Q: What does r²SCAN+rVV10//rev-vdW-DF2 give for the surface reaction SiI2CH3* → SiICH3* + I* on the Si-terminated PtSi(011) surface (axes b < a < c) (remark: not checked against measurements)?
A: The reaction energy (each species adsorbed separately) is -0.50 eV.

Task: estimate the r²SCAN+rVV10 result for wurtzite AlN with Mg on 8.33% of the cation sites and Zr on 8.33% of the cation sites ((0001) film at -1% biaxial strain, one quasi-random Al40Mg4Zr4N48 cell).
Answer: effective coordination number of Al 4.0, mean bond length of Al 1.888 Å, effective coordination number of Mg 4.0, mean bond length of Mg 2.043 Å, effective coordination number of Zr 4.0 and mean bond length of Zr 2.048 Å

Q: What does ωB97M-V//ωB97X-D3(BJ) give for the gas-phase ion-pair formation e⁻ + CuCp(NMe3) → Cu(NMe3)⁺ + Cp⁻ + e⁻ (remark: not checked against measurements)?
A: The thermochemical threshold energy at 0 K is 7.00 eV.

Task: estimate the r²SCAN + a Boltzmann size-effect model result for CaCo2Si2 in I4/mmm, tetragonal (single-crystalline, (110) top surface, in-plane current with I ⟂ [1-10], specularity parameter p = 0 at all surfaces) (remark: not checked against measurements; its bulk resistivity comes from a calculation that missed its lab check).
Answer: square-wire resistivity at 295 K (5 nm wide) 28.7 μΩ cm, square-wire resistivity at 295 K (10 nm wide) 18.6 μΩ cm and square-wire resistivity at 295 K (20 nm wide) 13.3 μΩ cm

Q: What does r²SCAN+rVV10 give for a single Ag adatom on one layer of pseudomorphic Ag on Mo(110) (remark: not checked against measurements; the clean slab's structure differs between functionals; the added element's arrangement is assumed)?
A: The hopping diffusion barrier in the easiest direction is 0.219 eV.

Task: estimate the ωB97M-V with measured sublimation enthalpies and rev-vdW-DF2's formation energy of the solid result for the reaction 2 Ni(acac)2(g) + 1/2 Si2Cl6(g) + 31/2 H2(g) → Ni2Si(s) + 10 C2H4(g) + 3 HCl(g) + 8 H2O(g) (acac: acetylacetonate) (remark: this method missed its lab check).
Answer: reaction enthalpy at 298 K 0.88 eV

Task: estimate the HSE06//r²SCAN+rVV10 result for an isolated Mn adatom on the bare GaN(10-10) surface (remark: the same calculation in r2SCAN+rVV10 missed its lab check on barriers).
Answer: hopping diffusion barrier in the second easiest direction 1.359 eV

Q: What does ωB97M-V//ωB97X-D3(BJ) give for the gas-phase oxidative addition RhCp + H2O → RhHCp(OH) (remark: this method missed its lab check on transition metals' reaction enthalpies)?
A: The reaction enthalpy at 298 K is -86.5 kJ/mol, the Gibbs energy of reaction at 100 °C and 1 bar is -29.5 kJ/mol, the Gibbs energy of reaction at 200 °C and 1 bar is -13.9 kJ/mol, the Gibbs energy of reaction at 300 °C and 1 bar is 1.7 kJ/mol and the Gibbs energy of reaction at 400 °C and 1 bar is 17.1 kJ/mol.